Relaxed structures from a DFT study of these cases:
- W on Ga's site with added H near the interface of amorphous SiO2 on amorphous InGaZnO4
- W on Ga's site near the interface of amorphous SiO2 on amorphous InGaZnO4

They can include metastable forms and reference structures, such as a clean host or a free molecule. Learned potentials proposed many of the starting structures, and made any amorphous part.

A periodic cell (Ga19HIn20O150Si35WZn20, net moment 2 μB), relaxed in HSE06:
246
Lattice="11 0 0 0 11 0 0 0 26.3236" pbc="T T T"
Si 9.313 10.091 0.095
O 7.627 10.006 0.161
O 9.79 0.551 0.424
O 6.732 1.927 0.379
Zn 8.855 2.148 0.53
O 4.652 3.77 0.532
O 1.526 7.523 0.487
Zn 0.439 5.812 0.559
Ga 6.256 0.19 0.664
O 2.139 2.532 0.673
O 2.211 10.507 0.77
In 5.37 5.821 0.892
O 9.537 6.031 0.987
O 6.661 7.448 1.058
O 9.969 9.026 1.151
Zn 2.949 3.898 1.939
In 8.604 7.57 1.878
Ga 0.845 8.688 1.92
In 1.848 1.019 2.136
O 9.026 3.239 2.111
O 1.016 4.75 2.177
O 5.937 10.804 2.405
O 4.238 5.432 2.629
Zn 4.495 9.415 2.674
Ga 10.646 3.624 2.829
O 2.601 8.47 2.836
O 5.924 2.871 3.14
O 10.885 7.47 3.091
O 0.663 10.276 3.053
O 0.419 2.034 3.305
O 3.414 10.942 3.347
O 3.068 2.537 3.379
Zn 7.784 2.515 3.354
O 8.1 8.569 3.624
Zn 3.576 7.004 3.721
Zn 7.322 10.316 3.743
Ga 5.471 4.536 3.753
In 4.928 1.247 3.948
O 6.93 5.646 3.861
Zn 0.731 5.896 3.902
O 8.475 0.857 4.123
Ga 2.126 9.875 4.146
O 5.044 8.248 4.199
O 10.285 4.518 4.473
In 10.535 0.616 4.572
Zn 6.761 7.434 4.784
In 9.874 8.161 4.778
O 2.345 6.147 4.952
Ga 2.397 2.196 5.08
O 6.1 10.95 5.172
In 8.342 4.962 5.297
O 1.606 0.546 5.365
O 4.666 4.577 5.418
O 7.217 3.203 5.55
O 2.471 9.017 5.697
O 10.465 9.854 5.689
O 4.083 1.872 5.837
O 8.51 6.958 5.805
Zn 5.009 9.393 5.871
O 0.127 6.988 6.109
In 7.8 1.231 6.229
O 1.726 3.555 6.181
O 9.981 1.812 6.273
Zn 10.733 3.614 6.314
Ga 3.043 4.919 6.261
Ga 1.845 7.492 6.487
Ga 5.577 3.521 6.667
O 6.122 7.983 6.837
In 1.797 10.453 7.232
O 9.315 4.799 7.28
O 3.093 6.405 7.41
O 7.965 10.499 7.386
Ga 4.327 0.987 7.543
O 5.995 1.82 7.452
Ga 9.938 6.614 7.493
Zn 9.812 9.887 7.504
O 4.121 10.148 7.459
O 6.392 4.93 7.67
O 3.824 3.852 7.862
Zn 5.222 6.607 7.921
Ga 7.423 8.782 7.882
O 2.568 1.204 8.167
O 9.148 8.12 8.227
O 1.506 8.565 8.199
Zn 10.2 1.621 8.318
O 8.346 2.257 8.386
Ga 2.252 2.972 8.454
Ga 7.843 4.084 8.537
O 0.12 10.905 8.487
O 0.422 3.21 8.698
O 0.312 6.119 8.785
Ga 6.678 1.436 9.191
In 2.246 6.948 9.408
O 4.887 0.747 9.513
O 4.349 7.573 9.48
O 6.704 9.089 9.537
In 4.684 9.619 9.506
Ga 10.703 4.636 9.654
O 6.469 3.253 9.827
Zn 4.703 4.072 9.769
Zn 0.378 9.348 9.857
O 8.867 4.754 9.963
O 2.993 2.972 10.244
O 3.447 5.535 10.609
O 7.477 0.685 10.653
O 6.356 5.936 10.706
In 3.078 1.028 10.906
O 3.114 10.003 10.884
O 9.989 10.163 10.939
O 1.309 8.001 11.067
Ga 4.825 6.711 11.182
In 7.881 9.677 11.179
O 0.43 4.846 11.344
Ga 7.993 5.692 11.388
O 9.721 2.289 11.494
In 7.701 2.598 11.466
Zn 2.28 4.232 11.53
Ga 10.519 0.682 11.859
O 9.095 7.055 11.858
O 1.249 1.324 11.985
O 4.819 8.281 12.235
In 0.215 6.799 12.381
O 5.927 2.571 12.539
Zn 10.26 3.786 12.639
O 8.056 4.327 12.685
In 2.699 8.907 12.684
O 3.693 1.199 12.967
O 4.606 5.684 13.155
O 6.096 0.072 13.35
O 2.239 6.815 13.356
Si 5.2 1.457 13.487
O 2.513 4.12 13.454
W 6.066 9.096 13.515
O 9.944 10.954 13.544
Zn 8.722 7.861 13.572
H 5.261 6.24 13.658
O 10.476 5.418 13.778
O 10.585 8.326 13.789
O 1.459 10.132 13.849
In 1.918 1.952 13.929
Si 3.12 5.56 13.922
O 10.911 2.652 14.149
O 6.37 7.205 14.217
Zn 8.056 0.201 14.286
In 6.74 3.563 14.327
Si 10.934 9.828 14.255
O 7.652 9.287 14.417
O 8.305 2.087 14.492
O 4.256 9.32 14.463
O 5.324 2.135 14.917
Si 9.711 2.546 15.206
Si 9.903 5.479 15.258
O 8.654 6.567 15.275
O 3.419 5.673 15.505
Si 7.019 6.506 15.55
O 6.512 5.019 15.643
O 9.33 4.039 15.736
O 10.486 9.984 15.831
O 2.181 2.002 15.913
Si 4.227 9.76 16.051
O 0.071 5.914 16.245
O 5.589 10.612 16.282
O 10.082 1.531 16.394
O 2.91 10.559 16.47
O 8.083 10.952 16.594
Si 9.712 0.007 16.804
O 6.691 7.318 16.897
Si 3.611 5.157 17.029
O 4.34 8.488 17.019
Si 2.572 1.028 17.102
O 4.4 3.768 17.051
Si 6.634 0.284 17.302
O 6.398 1.875 17.445
O 2.126 5.04 17.677
Si 0.623 5.632 17.718
Si 5.355 7.514 17.802
Si 5.011 2.585 17.943
O 4.512 6.153 17.942
O 3.877 1.444 17.985
O 1.396 0.915 18.207
O 10.089 10.725 18.332
O 0.599 7.102 18.383
O 10.638 4.623 18.513
O 6.568 10.618 18.762
Si 0.091 0.747 19.113
O 5.884 8.126 19.21
O 10.227 2.103 19.271
O 5.379 3.165 19.408
O 2.667 8.177 19.644
Si 10.402 3.621 19.76
Si 1.216 7.482 19.805
Si 5.976 9.618 19.876
O 4.454 9.967 20.312
O 3.159 4.094 20.427
O 0.481 0.156 20.553
O 9.126 4.096 20.647
O 1.393 6.12 20.634
O 0.261 8.522 20.578
O 0.699 3.605 20.701
Si 4.732 3.894 20.676
O 5.327 5.385 20.893
Si 3.429 8.873 20.896
Si 1.823 4.652 21.112
O 6.833 9.753 21.223
Si 0.745 9.827 21.418
O 4.14 7.691 21.748
O 2.316 9.645 21.775
O 4.967 3.009 22.001
Si 5.087 6.432 22.098
Si 8.837 3.997 22.236
O 6.548 6.995 22.421
O 7.535 3.097 22.508
O 1.976 4.756 22.699
Si 6.845 10.383 22.736
O 6.146 0.842 22.785
O 8.986 8.089 22.806
O 10.93 9.899 22.785
O 8.606 5.461 22.926
Si 6.128 2.435 22.962
O 10.162 3.438 22.962
O 8.422 10.652 23.04
Si 7.944 6.926 23.189
O 4.422 5.605 23.349
Si 9.505 9.519 23.4
O 6.199 9.387 23.8
Si 2.964 5.106 23.907
O 5.778 2.85 24.487
Si 10.573 3.479 24.532
O 2.386 6.388 24.714
O 0.75 2.403 24.76
O 2.993 3.739 24.78
O 7.672 6.954 24.791
O 2.988 0.971 25.037
O 2.814 9.124 25.031
O 9.698 9.443 24.986
O 10.891 4.967 25.13
O 9.146 3.198 25.283
Si 2.251 2.405 25.384
In 8.704 5.281 25.635
In 6.219 8.475 25.598
Si 2.743 7.631 25.698
Si 3.181 10.529 25.812
Si 5.948 3.232 26.051
O 6.852 4.588 26.23
O 4.292 7.343 26.187
O 4.796 10.351 26.2

A periodic cell (Ga19HIn20O150Si35WZn20, charge -1, net moment 1 μB), relaxed in HSE06:
246
Lattice="11 0 0 0 11 0 0 0 26.3236" pbc="T T T"
Si 9.299 10.087 0.085
O 7.613 10.002 0.155
O 9.768 0.558 0.369
O 6.717 1.923 0.371
Zn 8.844 2.156 0.537
O 4.633 3.767 0.525
O 1.531 7.531 0.493
Zn 0.433 5.824 0.569
Ga 6.253 0.186 0.688
O 2.138 2.535 0.682
O 2.202 10.514 0.778
In 5.363 5.822 0.905
O 9.534 6.051 0.99
O 6.657 7.452 1.059
O 9.965 9.046 1.157
In 8.599 7.588 1.889
Ga 0.875 8.701 1.934
Zn 2.955 3.899 1.962
O 9.026 3.245 2.116
In 1.88 1.023 2.164
O 1.023 4.751 2.169
O 5.973 10.792 2.433
O 4.261 5.42 2.649
Zn 4.542 9.4 2.735
Ga 10.654 3.624 2.829
O 2.643 8.471 2.851
O 10.912 7.477 3.087
O 0.702 10.277 3.067
O 5.939 2.86 3.154
O 0.407 2.021 3.276
O 3.075 2.539 3.408
Zn 7.806 2.521 3.389
O 3.449 10.941 3.366
O 8.11 8.567 3.646
Zn 3.605 6.999 3.744
Ga 5.503 4.529 3.777
Zn 7.353 10.319 3.804
O 6.965 5.635 3.888
Zn 0.754 5.901 3.904
In 4.974 1.228 3.987
O 8.498 0.868 4.163
Ga 2.156 9.875 4.17
O 5.079 8.225 4.261
O 10.319 4.515 4.477
In 10.567 0.632 4.594
Zn 6.786 7.409 4.846
In 9.888 8.16 4.775
O 2.371 6.134 4.941
Ga 2.468 2.198 5.13
O 6.119 10.923 5.224
In 8.378 4.958 5.336
O 1.648 0.559 5.386
O 4.707 4.58 5.444
O 7.243 3.203 5.557
O 2.517 9.013 5.718
O 10.538 9.845 5.663
O 8.53 6.96 5.825
O 4.15 1.862 5.868
Zn 5.045 9.338 5.947
O 0.129 6.99 6.093
O 1.799 3.549 6.242
In 7.844 1.272 6.284
O 10.033 1.842 6.284
Zn 10.8 3.638 6.325
Ga 3.093 4.962 6.286
Ga 1.829 7.506 6.507
Ga 5.624 3.56 6.719
O 6.193 7.967 6.957
O 9.39 4.795 7.287
In 1.881 10.47 7.259
O 8.094 10.517 7.336
O 6.061 1.866 7.533
O 2.93 6.368 7.451
Ga 9.973 6.623 7.51
Zn 9.929 9.891 7.488
O 4.167 10.162 7.498
Ga 4.418 0.998 7.587
O 6.54 4.931 7.683
O 3.917 3.854 7.876
Ga 7.511 8.861 7.88
O 2.649 1.222 8.186
O 9.214 8.152 8.231
O 1.502 8.601 8.205
Zn 10.263 1.641 8.325
O 8.405 2.241 8.422
Ga 2.306 2.994 8.427
Zn 5.717 6.635 8.396
O 0.19 10.945 8.49
Ga 7.928 4.055 8.597
O 0.479 3.235 8.701
O 0.318 6.176 8.814
Ga 6.73 1.528 9.338
In 2.298 6.966 9.408
O 4.356 7.598 9.525
O 6.759 9.189 9.52
In 4.716 9.616 9.54
O 4.962 0.753 9.562
Ga 10.767 4.664 9.654
Zn 4.745 4.013 9.768
Zn 0.372 9.331 9.843
O 6.559 3.335 9.907
O 8.94 4.818 9.967
O 3.027 2.961 10.233
O 6.409 6.199 10.447
O 3.522 5.501 10.549
O 7.558 0.793 10.796
In 3.104 1.033 10.895
O 3.123 10.011 10.879
O 9.945 10.185 10.851
O 1.329 8.027 11.059
In 7.861 9.75 11.202
O 0.579 4.882 11.301
Ga 7.986 5.787 11.29
Ga 4.84 6.629 11.294
O 9.771 2.4 11.491
Zn 2.437 4.225 11.568
Ga 10.46 0.708 11.763
In 7.742 2.641 11.786
O 9.142 7.099 11.816
O 1.219 1.261 11.912
O 4.809 8.279 12.223
O 5.713 2.494 12.336
In 0.247 6.794 12.35
Zn 10.72 3.695 12.615
O 7.61 4.561 12.619
H 6.974 7.863 12.598
In 2.73 8.948 12.688
O 3.643 1.043 12.983
O 4.626 5.586 13.047
O 2.306 6.896 13.327
O 6.07 0.058 13.411
O 9.946 10.933 13.448
Si 5.156 1.431 13.451
O 2.445 4.203 13.467
W 6.085 8.99 13.496
Zn 8.76 7.811 13.593
O 10.397 5.375 13.675
O 10.644 8.316 13.767
In 5.946 4.087 13.906
Si 3.172 5.602 13.858
O 1.443 10.208 13.894
In 1.812 1.481 13.964
O 8.318 2.089 14.141
Zn 7.981 0.237 14.212
O 10.973 2.564 14.155
Si 10.89 9.836 14.219
O 7.727 9.318 14.32
O 4.237 9.332 14.445
O 6.148 7.418 14.632
O 5.229 2.307 14.776
Si 9.613 2.513 15.034
Si 9.818 5.421 15.164
O 8.579 6.534 15.193
O 3.479 5.692 15.455
O 9.289 3.983 15.632
O 6.478 4.981 15.62
Si 6.965 6.473 15.651
O 10.421 9.985 15.782
O 2.168 1.818 15.902
Si 4.241 9.695 16.045
O 10.966 5.896 16.173
O 5.519 10.671 16.23
O 9.92 1.52 16.276
O 2.902 10.405 16.573
O 7.999 10.909 16.561
Si 9.621 0.008 16.738
O 4.321 3.744 17.035
Si 3.582 5.162 16.98
O 4.511 8.438 16.994
Si 2.563 0.907 17.134
O 6.815 7.101 17.139
Si 6.572 0.277 17.276
O 6.353 1.865 17.433
O 2.069 5.051 17.569
Si 0.562 5.624 17.63
Si 4.965 2.575 17.916
Si 5.404 7.427 17.868
O 3.854 1.406 17.991
O 4.453 6.127 17.961
O 1.379 0.833 18.234
O 0.558 7.09 18.316
O 10.019 10.738 18.266
O 10.607 4.621 18.474
O 6.496 10.571 18.723
Si 0.03 0.719 19.079
O 10.21 2.103 19.214
O 5.836 8.084 19.294
O 5.334 3.163 19.383
O 2.617 8.173 19.596
Si 10.378 3.616 19.715
Si 1.17 7.463 19.741
Si 5.924 9.607 19.877
O 4.401 9.963 20.305
O 3.127 4.083 20.433
O 0.353 0.123 20.535
O 0.205 8.49 20.525
O 9.105 4.071 20.62
O 1.359 6.108 20.581
O 0.667 3.598 20.672
Si 4.704 3.89 20.657
O 5.293 5.384 20.87
Si 3.37 8.861 20.858
Si 1.784 4.65 21.093
O 6.787 9.789 21.216
Si 0.671 9.793 21.379
O 4.071 7.678 21.721
O 2.246 9.634 21.724
O 4.96 3.011 21.985
Si 5.036 6.432 22.072
Si 8.819 3.989 22.212
O 6.489 7.001 22.415
O 7.528 3.076 22.494
O 1.921 4.778 22.683
Si 6.81 10.388 22.74
O 6.114 0.847 22.811
O 8.927 8.08 22.79
O 10.886 9.848 22.764
O 8.562 5.46 22.869
Si 6.113 2.444 22.96
O 10.144 3.453 22.959
O 8.39 10.646 23.043
Si 7.893 6.909 23.169
O 4.374 5.598 23.318
Si 9.461 9.497 23.395
O 6.168 9.383 23.796
Si 2.919 5.114 23.89
O 5.77 2.881 24.48
Si 10.552 3.493 24.531
O 2.36 6.405 24.701
O 0.727 2.414 24.772
O 2.956 3.749 24.766
O 7.635 6.927 24.773
O 2.968 0.978 25.04
O 2.812 9.134 25.036
O 9.666 9.412 24.98
O 10.871 4.981 25.127
O 9.125 3.211 25.283
Si 2.231 2.413 25.392
In 6.202 8.474 25.599
In 8.687 5.29 25.654
Si 2.737 7.636 25.694
Si 3.174 10.539 25.823
Si 5.935 3.233 26.054
O 4.287 7.333 26.169
O 4.787 10.368 26.21
O 6.844 4.582 26.255
